Within DFT (PBE), Ta2VC3 [P-6] (remark: doubtful: it includes the strain energy of another functional's geometry) is found to have a formation energy from the elements of -0.06 eV/atom.
Within WC, purple plague (AuAl2) is found to have an electronic density of states near the Fermi level (within about 0.2 eV) of 0.307 states/eV per atom and a mean Fermi speed of 10.94 10⁵ m/s.
Within DFT (PBEsol), CsLiH2O2 [#6] is found to have a ρ of 3.178 g cm⁻³, a mean NN distance of 1.450 angstrom, a cell parameter a of 4.773 angstrom, a lattice parameter b of 3.697 angstrom, a unit-cell edge length c of 5.157 angstrom and an angle between the a and c axes of the conventional cell of 93.20 °.
ordered In0.75Al0.25N [#156] was studied in DFT (r2SCAN), where its bulk modulus equals 153 GPa.
Within EAM (force field), Co2AgCu [#160] (+1% biaxial strain in the (0001) plane) is found to have an E_strain of 1.894 meV per atom and an average of the two in-plane principal stresses (tension taken as positive) of 2.270 GPa.
Within PBE+D3(BJ), Sn2SSe2Te [#156] (at 8 GPa) is found to have an electronic density of states near the Fermi level (within about 0.2 eV) of 0.533 states/eV per atom.
Within DFT (PBEsol), WCu [#166] (-2.25% biaxial strain in the (0001) plane, other dimensions held) is found to have a mean NN distance of 2.617 angstrom, a minimum first-shell coordination distance d_min of Cu of 2.617 angstrom and a distance from copper to the furthest atom in its first coordination sphere of 2.705 angstrom.
Ni2AsI [#160] was studied in DFT (PBE), where its electronic density of states near the Fermi level (within about 0.2 eV) equals 0.937 states/eV per atom and its mean Fermi speed equals 3.932 10⁵ m/s.
Within DFT (PBEsol), a freestanding sheet of bismuth tellurochloride (-0.8% uniaxial strain along a shortest lattice vector) is found to have an E_strain of 0.473 meV per atom and a 2D uniaxial stress σ (positive in tension) of -0.238 N/m.
19H-silicon carbide was studied in GFN1-xTB (tight binding), where its theoretical electronic band gap equals 2.31 eV. Measurements on SiC (2H) find a band gap of 3.33 eV (low temperature).
Within DFT (PBE), K2TaNbO6 [#123] is found to have a cell parameter a of 4.025 angstrom, a unit-cell edge length c of 8.051 angstrom, a ρ of 5.703 g cm⁻³ and a mean NN distance of 2.178 angstrom.
Within mBJ, ordered Al0.75In0.25P [#215] (+1% uniaxial strain along [001], other dimensions held) is found to have a theoretical electronic band gap of 2.45 eV.
HfNbCN [#123] was studied in DFT (PBE), where its formation energy from the elements equals -1.06 eV/atom.
Within DFT (PBEsol), KAgVF6 [#216] (on the lattice of KNaVF6) is found to have an electronic density of states near the Fermi level (within about 0.2 eV) of 0.843 states/eV per atom, a spin polarisation near the Fermi level of 100 % and a largest on-site spin moment of 0.966 Bohr magnetons.
Within r2SCANh, cubic strontium titanate [#221] (+1% biaxial strain in the (001) plane) is found to have a theoretical electronic band gap of 2.88 eV. In the lab, unstrained SrTiO3 (Pm-3m) shows a band gap of 3.2 eV (bulk).
BaSrMn2O6 [#187] (+2.4% uniaxial strain along [1-100], other dimensions held) was studied in DFT (PBE) (remark: not the ground state), where its largest on-site spin moment equals 2.727 Bohr magnetons, its E_strain equals 2.846 meV per atom and its uniaxial stress σ (positive in tension) equals 3.022 GPa.